| Formula | Functional | Result |
|---|---|---|
| R3m InSe(0001)/R-3m CuAlO2(01-12) heterojunction | r2SCAN+rVV10 with HSE06 band edges | barrier height for holes going from InSe to CuAlO2 0.278 eV; barrier height for electrons going from CuAlO2 to InSe -2.10 eV |
| P4/nmm AgLaOS(001)/I-4 ZnGa2Te4(001), lattice match 2 | r2SCAN+rVV10 | work of separation W_sep 1.51 J/m2; shortest film–substrate distance 2.26 Å; interface dipole Δ -0.269 eV |
| Pnma YCrO3(110)/P3221 SiO2(10-10) | r2SCAN+rVV10 | shortest film–substrate distance 1.63 Å |
| Pbcn W2C(111)/Im-3m W(110) | r2SCAN+rVV10 | work of separation W_sep 5.21 J/m2; shortest film–substrate distance 2.21 Å; ΔΦ (W2C relative to W) -0.587 eV |
| In0.625Ga0.375As/In0.3125Al0.1875Ga0.5As on In0.375Al0.625As(001) | HSE06 with spin–orbit coupling | barrier height for electrons going from In0.625Ga0.375As to In0.3125Al0.1875Ga0.5As 0.367 eV; barrier height for holes going from In0.625Ga0.375As to In0.3125Al0.1875Ga0.5As 0.172 eV; calculated band gap of In0.625Ga0.375As 0.557 eV; calculated band gap of In0.3125Al0.1875Ga0.5As 1.10 eV |
| delta′-strontium metasilicate | DFT-r2SCAN | r2SCAN work of adhesion to Pd(001) 0.56 J/m2; r²SCAN-calculated excess energy per unit area of the interface with Pd(001) 2.06 J/m2; wetting ratio with the palladium (001) surface calculated using the r²SCAN meta-GGA 0.16 |
| I41/amd Sn(100)/P-6m2 NbN(10-11), lattice match 3 | r2SCAN+rVV10 | work of separation W_sep 2.69 J/m2; shortest film–substrate distance 2.86 Å; ΔΦ (Sn relative to NbN) 0.523 eV |
| P42/mnm GeO2(100)/C2/m Sc2Si2O7(010), lattice match 2 | r2SCAN+rVV10 | work of separation W_sep 0.452 J/m2; shortest film–substrate distance 2.30 Å; interface dipole Δ -0.121 eV |
| F-43m InSb(110)/Pm-3m LaAlO3(110) heterojunction | r2SCAN+rVV10 with HSE06 band edges | barrier height for holes going from InSb to LaAlO3 3.18 eV; barrier height for electrons going from LaAlO3 to InSb -1.60 eV |
| P213 CoSi(110) on Fm-3m Cu(110), fit 4 | r2SCAN+rVV10 | work of separation W_sep 3.01 J/m2; shortest film–substrate distance 2.15 Å; ΔΦ (CoSi relative to Cu) 0.559 eV |
| P63/mmc InSe(0001)/R-3m Bi2Se3(0001) heterojunction | r2SCAN+rVV10 with HSE06 band edges | barrier height for holes going from InSe to Bi2Se3 0.112 eV; barrier height for electrons going from Bi2Se3 to InSe 1.01 eV |
| P-3m1 MgAl2C2(0001) on P-3m1 HfS2(0001) | r2SCAN+rVV10 | work of separation W_sep 0.647 J/m2; shortest film–substrate distance 2.52 Å; interface dipole Δ -1.71 eV |